Calculated properties

## FeCuAg2O4 (P2/m, monoclinic)
Boltzmann equation in r2SCAN+U results
coherence fraction κC/κL at 300 K (r2SCAN+U, BTE): 1.04 %
average phonon linewidth-to-frequency ratio at 300 K from the Boltzmann transport equation with r2SCAN+U: 1.26 %

## NbMnLaSrO6 (Pc, monoclinic)
r²SCAN results
shear modulus μ: 64 GPa
modulus of elasticity: 167 GPa